DFT results

β-Si₃N₄, Mg replacing Si paired with a Si-on-N antisite defect (Mg(Si)–Si(N)), charge -2, C1 but nearly Cs symmetry, local vibrational mode: the 2nd highest of 4 found about its light atoms, mostly of atoms other than the defect's Mg | DFT (r2SCAN) (remark: further local modes may be missing) | harmonic wavenumber: 1198 cm-1
the C54 TiSi2(001) / 6.8 Cl atoms per nm² / C54 TiSi2(001) junction, listed from the bottom up, close-packed rows parallel, with a the shortest axis and c the longest | PBEsol + Landauer transport (remark: the same calculation in r2SCAN missed its lab check on sharp joins of pure metals; an idealized interface; a lower structure may exist) | specific resistance: 11.3 fΩ m² | mean electron reflection probability: 85.8 % | Landauer conductance per area: 0.07619 ×10¹⁵ S/m²
MgO [Fm-3m], vacancy of O, charge +1, spin 1/2, about Oh symmetry, nucleus: O with 6 Mg at 2.08 to 2.14 Å, 2.08 Å from the atom with the most spin, mean of 12 alike | DD-PBE0 on HSE06 geometries | isotropic ¹⁷O hyperfine coupling a: -14.0 MHz | axial ¹⁷O hyperfine coupling b (A∥ = a + 2b): -2.92 MHz | quadrupole coupling eQVzz/h of ¹⁷O: -0.56 MHz | net spin on the atom (in its Voronoi cell): 0.019 electrons
Rh(CH3C(O)CHC(CH2)O)(C2H4)2 adsorbed on Rh(111) precovered with 23.5 B per nm², 1.57 nm² cell | rev-vdW-DF2 (remark: the surface itself rearranges; the layer rearranges into a lower form than its reference; the search may have missed a lower arrangement of the layer) | shortest bond from adsorbate Rh to surface B: 2.09 Å | shortest bond from adsorbate C to surface B: 1.61 Å | shortest bond from adsorbate O to surface B: 1.40 Å | longest Rh-C bond length within the adsorbate: 2.31 Å | longest C-C bond length within the adsorbate: 1.53 Å | longest Rh-O bond length within the adsorbate: 2.27 Å
bare W(110) versus methylated amorphous SiO₂ (SiOCH model) with 2.8 Si-CH₃ per nm² and 1.4 OH per nm², initial uptake of bis(ethylcyclopentadienyl)ruthenium after the inhibitor acetylacetone (enol) (100 Pa; a layer with a one-molecule gap in each cell wherever it stays), precursor at 10 Pa | transition-state theory on optB88-vdW//r2SCAN+rVV10 (no better than guessing on published processes) (remark: r2SCAN+rVV10 missed its lab check on sticking probabilities; first steps on ideal surfaces, not a film's selectivity; one patch of a glass that a learned potential made; the limits are for a further step that takes 1 s or no time; the slab may have a lower form; this approach missed its lab check on selectivity; uptake on SiOCH may be too high; uptake on W(110) may be too high) | lower limit of log10 of the uptake rate on W(110) over that on SiOCH (150 °C): 14.4 | upper limit of log10 of the uptake rate on W(110) over that on SiOCH (150 °C): 18.1
amorphous SiO₂ with a methylated surface, used as a model of SiOCH, having 2.8 Si-CH₃ and 1.4 OH per square nanometer, bis(ethylcyclopentadienyl)ruthenium adsorbed on a full inhibitor layer of octylphosphonic acid (bound by OctPO3H2 + OH* → PC8H18O3* + H2O; 0.7 per nm²), 1.45 nm² cell | HSE06-D3(BJ)//r2SCAN+rVV10 (remark: not checked against measurements; one patch of a glass that a learned potential made; the slab may have a lower form) | molecular adsorption energy (negative if bound): -1.01 eV
reaction Sc(cyclo[C(CH2)CHCHCHCH])* → Sc* + cyclo[C(CH2)CHCHCHCH]* on Al/Sc-terminated Al3Sc(111) precovered with 12.1 N per nm², 1.16 nm² cell | optB88-vdW//rev-vdW-DF2 (remark: the same calculation in rev-vdW-DF2 missed its lab check on clean surfaces' barriers; the layer has a lower arrangement that the search missed; the surface itself rearranges; counts from the reactant's rearranged layer; the top may be too high, as its layer is in a higher form than the reactant's; may include a further rebuilding of the surface) | energy of the transition state less that on the clean surface, both relative to the gas: -1.55 eV
NMe3 adsorbed on Si(100)-(2×1), with one H on each dimer atom, coverage 0.85 per nm², intact | rev-vdW-DF2//r2SCAN+rVV10 (remark: not checked against measurements) | adsorption energy (negative if bound): -0.28 eV